## beta-Si3N4 [P63/m], Pd on Si's site, charge 0, spin 1, about C1 symmetry, nucleus: N with 2 Si at 1.72 to 1.73 Å and 1 Pd at 1.98 Å, 1.98 Å from the atom with the most spin
r²SCAN on HSE06 geometries results
remark: the ground state is unsure; in a test radical the isotropic part was over 25% off the all-electron value
¹⁴N Fermi contact hyperfine constant: 9.38 MHz
dipolar hyperfine coupling T of ¹⁴N (A∥ = A_iso + 2T): 3.44 MHz

## zincblende GaP, substitutional N on the P site complexed with substitutional O on the P site (N_P–O_P), charge 0, spin 1/2, about Cs symmetry, nucleus: N with 4 Ga at 2.02 to 2.05 Å, part of the defect, 2.05 Å from the atom with the most spin
r²SCAN on HSE06 geometries results
remark: in a test radical the isotropic part was over 25% off the all-electron value
¹⁴N Fermi contact hyperfine constant: 38.4 MHz
dipolar hyperfine coupling T of ¹⁴N (A∥ = A_iso + 2T): 3.21 MHz

## wurtzite GaN [P63mc, hexagonal], substitutional Au on the Ga site (Au_Ga), charge -1, spin 1/2, about C3v symmetry, nucleus: N with 3 Ga at 1.88 to 1.90 Å and 1 Au at 2.22 Å, 2.22 Å from the atom with the most spin, mean of 3 alike
DFT-HSE06 results
¹⁴N Fermi contact hyperfine constant: 3.41 MHz
dipolar hyperfine coupling T of ¹⁴N (A∥ = A_iso + 2T): 3.17 MHz
e²Qq/h (¹⁴N): 0.59 MHz
quadrupolar asymmetry parameter η_Q: 0.53
atomic spin population (Voronoi partitioning): 0.058 electrons
s contribution to the site's PAW-sphere spin magnetisation: 0.002 electrons

## h-BN [P63/mmc], Be on B's site next to a vacancy of B, at the measured lattice, charge -1, spin 1/2, about C1 symmetry, nucleus: N with 3 B at 1.43 to 1.45 Å, 2.36 Å from the atom with the most spin
DFT-HSE06 results
¹⁴N Fermi contact hyperfine constant: 14.1 MHz
dipolar hyperfine coupling T of ¹⁴N (A∥ = A_iso + 2T): 2.74 MHz
e²Qq/h (¹⁴N): 0.36 MHz
quadrupolar asymmetry parameter η_Q: 0.85
atomic spin population (Voronoi partitioning): 0.043 electrons
s contribution to the site's PAW-sphere spin magnetisation: 0.005 electrons

## zircon (ZrSiO4), substitutional N on the O site complexed with substitutional N on the O site (N_O–N_O), charge -1, spin 1/2, about C1 symmetry, nucleus: N with 1 Si at 1.71 Å and 2 Zr at 2.16 to 2.26 Å, part of the defect and with the most spin
PBEsol on HSE06 geometries results
remark: this charge is never the stable one
¹⁴N Fermi contact hyperfine constant: 14.8 MHz
dipolar hyperfine coupling T of ¹⁴N (A∥ = A_iso + 2T): 28.4 MHz
e²Qq/h (¹⁴N): 4.45 MHz
atomic spin population (Voronoi partitioning): 0.633 electrons

## orthorhombic Si2N2O [Cmc21, orthorhombic], substitutional Al on the Si site complexed with substitutional P on the Si site (Al_Si–P_Si), charge +1, spin 1/2, about C1 symmetry, nucleus: N with 2 Si at 1.69 to 1.71 Å and 1 Al at 1.80 Å, 2.88 Å from the atom with the most spin
DFT-HSE06 results
¹⁴N Fermi contact hyperfine constant: 5.82 MHz
dipolar hyperfine coupling T of ¹⁴N (A∥ = A_iso + 2T): 3.45 MHz
e²Qq/h (¹⁴N): -1.26 MHz
quadrupolar asymmetry parameter η_Q: 0.76
atomic spin population (Voronoi partitioning): 0.064 electrons
s contribution to the site's PAW-sphere spin magnetisation: 0.003 electrons

## wurtzite AlN [P63mc], Ca on Al's site next to Ca on Al's site, charge 0, spin 1, about C1 symmetry, nucleus: N with 3 Al at 1.90 to 1.95 Å and 1 Ca at 2.19 Å, 3.4 Å from the atom with the most spin
r²SCAN on HSE06 geometries results
remark: in a test radical the isotropic part was over 25% off the all-electron value
¹⁴N Fermi contact hyperfine constant: 20.7 MHz
dipolar hyperfine coupling T of ¹⁴N (A∥ = A_iso + 2T): 16.4 MHz

## cubic diamond (C), substitutional N atom complexed with a substitutional N atom (N_C–N_C), charge +1, spin 1/2, about D3d symmetry, nucleus: N with 3 C at 1.48 Å, part of the defect and with the most spin, mean of 2 alike
DD-PBE0 on HSE06 geometries results
¹⁴N Fermi contact hyperfine constant: 92.9 MHz
dipolar hyperfine coupling T of ¹⁴N (A∥ = A_iso + 2T): 25.6 MHz
e²Qq/h (¹⁴N): -3.22 MHz
atomic spin population (Voronoi partitioning): 0.419 electrons

## rutile SnO2 [P42/mnm, tetragonal], substitutional N on the O site complexed with substitutional Zn on the Sn site (N_O–Zn_Sn), charge 0, spin 1/2, about C1 symmetry, nucleus: N with 1 O at 1.34 Å and 2 Sn at 2.16 to 2.17 Å, part of the defect and with the most spin
PBEsol on HSE06 geometries results
¹⁴N Fermi contact hyperfine constant: 20.4 MHz
dipolar hyperfine coupling T of ¹⁴N (A∥ = A_iso + 2T): 31.2 MHz
atomic spin population (Voronoi partitioning): 0.611 electrons

## c-In2O3, substitutional N on the O site complexed with substitutional Zn on the In site (N_O–Zn_In), charge +1, spin 1/2, on the In site with 6 O at a mean 2.19 Å, about C1 symmetry, nucleus: N with 1 O at 1.37 Å and 2 In at 2.27 to 2.29 Å, part of the defect and with the most spin
DFT-HSE06 results
¹⁴N Fermi contact hyperfine constant: 30.7 MHz
dipolar hyperfine coupling T of ¹⁴N (A∥ = A_iso + 2T): 34.5 MHz
e²Qq/h (¹⁴N): -5.77 MHz
quadrupolar asymmetry parameter η_Q: 0.62
atomic spin population (Voronoi partitioning): 0.669 electrons
s contribution to the site's PAW-sphere spin magnetisation: 0.019 electrons